| Compound | System | Method | Remark | Energy of the transition state less that on the clean surface, both relative to the gas [eV] |
|---|---|---|---|---|
| H2(ads) → 2 H(ads) on Cp-covered Mo(321) (2.4 Cp nm⁻²) | surface cell area 1.67 nm² | RPBE//rev-vdW-DF2 | the layer has a lower arrangement that the search missed; the clean surface's cell may differ in width | 0.20 |
| the reaction Ru(acac)3* → Ru(acac)2* + acac* on Ru(10-15) precovered with 5.9 Al per nm² | 1.69 nm² cell, acac: acetylacetonate | rev-vdW-DF2 | this method missed its lab check on clean surfaces' barriers; a lower path, on which other bonds change too, may exist; the clean surface was searched harder than the layer; it binds differently on the clean surface | 3.64 |